First-principles data

1. monoclinic Al₉Ir₂ (space group P2₁/c, #14), neutral vacancy on the aluminum sublattice: r2SCAN with the RPA's correction formation energy of a neutral vacancy of the least electronegative element, including the random phase approximation correction 1.55 eV